1. clean Si(100)-p(2×2) with buckled dimers, one impact of a neutral 25 eV C atom, perpendicular impact, aimed 1.79 Å laterally from a surface Si atom at the very top and 0.84 Å from a deeper Si atom 1.4 Å beneath the top, 0 K slab: r²SCAN molecular dynamics (remark: one trajectory, not a mean) kinetic energy of the remaining atoms at the end of the simulation (294 fs) 7.70 eV, potential energy change at the end of the simulation (294 fs) 12.00 eV, energy dissipated by the damping representing the surrounding solid by the end of the 294 fs run 5.04 eV
2. magnesium oxide, complex of a scandium-for-magnesium substitution and a scandium-for-magnesium substitution, charge 0, spin 1, about D2h symmetry, nucleus: O with 5 Mg at 2.06 to 2.13 Å and 1 Sc at 2.17 Å, 2.17 Å from the atom with the most spin, mean of 4 alike: HSE06 Fermi contact hyperfine coupling a_iso of ¹⁷O -2.73 MHz, anisotropic ¹⁷O hyperfine coupling constant b (A∥ = a + 2b) -1.49 MHz, ¹⁷O NQCC -0.66 MHz, asymmetry parameter η 0.65, ∫(ρ↑ − ρ↓) dV over the atom's Voronoi cell 0.031 electrons, s contribution to the site's PAW-sphere spin magnetisation 0.001 electrons
3. an O vacancy near the interface of amorphous La2O3 on amorphous HfO2, 0.5 Å into the amorphous La2O3 from interface 1, at a site bonded to 1 Hf + 3 La, Fermi level at the VBM of amorphous La2O3, against O2 molecules: HISS (remark: one site in one model; a lower structure may be missing; not checked against measurements) formation energy, charge state +2 -1.28 eV
4. amorphous Ga-Zn oxide (Ga:Zn = 1:2), O atom (bonded to 2 Ga and 2 Zn; 3.90 Å from the defect) at an O vacancy holding two H (charge +2; as one H on metal and a hydroxyl; the missing O was bonded to 2 Ga and 1 Zn; nearest metals Ga at 1.9 Å, Ga at 1.9 Å, Ga at 2.9 Å, Zn at 3.0 Å and Zn at 3.3 Å): r2SCAN (remark: such values missed their lab check; a learned potential made the glass) ¹⁷O C_Q 3.65 MHz, electric field gradient asymmetry parameter 0.45
5. HCOOH(ads) → COOH(ads) + H(ads) on Rh(111) at a F precoverage of 9.9 nm⁻², slab area 1.01 × 10⁻¹⁴ cm² per cell: rev-vdW-DF2 (remark: not checked against measurements) ΔE of reaction with adsorbates at infinite separation 0.26 eV
6. monoclinic zirconia, complex of a silicon-for-zirconium substitution and a nitrogen-for-oxygen substitution, charge 0, spin 1/2, on the O site with 4 Zr at a mean 2.21 Å, about C1 symmetry, nucleus: Si with 3 O at 1.65 to 1.70 Å and 1 N at 1.77 Å, part of the defect, 1.77 Å from the atom with the most spin: r²SCAN on HSE06 geometries (remark: this charge is never the stable one; the isotropic part lacks core polarization) Fermi-contact hyperfine coupling a for silicon-29 39.7 MHz, ²⁹Si anisotropic hyperfine parameter b (with A∥ = a + 2b) 0.90 MHz
7. amorphous oxide of In and Zn in the atomic ratio 2:1, O atom (bonded to 4 In; 2.81 Å from the defect) at an O vacancy holding one H (charge +1; as H on metal; the missing O was bonded to 3 In and 1 Zn; nearest metals In at 1.9 Å, In at 2.3 Å, In at 2.3 Å, Zn at 2.7 Å and In at 3.3 Å): r2SCAN (remark: not checked against measurements; a learned potential made the glass; without the cell's charged background, about 0.2 eV higher per unit of positive charge; with the core hole its sign may differ) initial-state chemical shift of the O 1s binding energy from its mean in the defect-free film 0.02 eV, initial-state O 1s core-level shift (CLS) from the same atom's binding energy in the pristine structure 0.10 eV
8. amorphous Si₂N₂O surface bearing 1.7 NH₂ groups, 3.4 OH groups and 3.4 NH groups per square nanometer, etch step (*NH)(*O)Si(OH)2 + H2O(g) → (*NH)Si(OH)3 + *OH (H2O breaking the Si-O back bond; once the site has reacted with 1 H2O), reaction site: Si, initial bonds to O: 1.62, 1.63 and 1.66 Å, to N: 1.71 Å, bond broken: 1.66 Å, cell area: 1.18 nm²: HSE06-D3(BJ)//r²SCAN+rVV10 (remark: one patch of a glass that a learned potential made; one site of one small amorphous model; the surface is metastable, as it has a lower form) calculated band gap of the thin slab before the reaction step, including surface states 5.05 eV, vacuum-aligned HOMO level of the starting slab -5.99 eV, vacuum-aligned LUMO level of the starting slab -0.93 eV
9. HZO in #7, complex of a titanium-for-hafnium substitution and an aluminum-for-hafnium substitution, atomically ordered alloy, global-minimum geometry for each charge state q: DD-r²SCAN (remark: its two charges lie on unlike sites or axes; not checked against measurements) double acceptor level (2−/−) above Ev 4.27 eV, dε(-1/-2)/dP, referenced to the VBM 29 meV/GPa, rate of change with pressure of EC − ET for the (-1/-2) level -16 meV/GPa
10. fluorine-terminated m-HfO₂(1̄11) with a F surface density of 18.3 nm⁻², ligand transfer F* + SiF2Cl2 → Cl* + SiF3Cl, which hands Cl to a top Hf atom (originally bonded to 5 F and 3 O), periodic surface cell, 1.31 nm² in area: ωB97M-V//r²SCAN+rVV10 (remark: not checked against measurements; the starting site has a lower form; the surface is metastable, as it has a lower form) E_ads before reaction (negative = bound) -0.58 eV, energy of the adsorbed products relative to the separated reactants, before desorption -0.18 eV, overall reaction energy for the lowest-energy surface structure found, separated reactants to separated products -0.16 eV
11. reaction Ru(CH2CHCHCH2)(PhEt)* + O* → Ru(PhEt)* + CH2CHCHCH2O* on Ru(10-11), PhEt: ethylbenzene: optB88-vdW//rev-vdW-DF2 (remark: the same calculation in rev-vdW-DF2 missed its lab check; an adsorbate's ring lies on the surface, and has nearly left its metal; the barrier may be far too high, as the path may not begin at the reactant's lowest pose; an earlier saddle may be higher) E_act vs. separately adsorbed reactants 2.06 eV
12. a free-standing (110) film of 6 cation layers cut from rutile (P42/mnm) TiO2, 2×1 cell, bare, doped with 2 In for Ti and 1 O vacancy per 38 Å² cell, dopants in the outermost cation layer: r²SCAN+rVV10 (remark: not checked against measurements) solution energy (taking up bixbyite In2O3 and giving off rutile TiO2) 0.885 eV per In, vacuum-level offset of the doped film minus that of the undoped film (dopant-side face relative to the opposite face) -0.47 eV